At the TM level, NbTe₂Se (Pm, #6) (remark: doubtful: it includes the strain energy of another functional's geometry) shows an enthalpy of mixing ΔH_mix from the P21/m end members NbTe₃ and NbSe₃ of 25.16 meV atom⁻¹.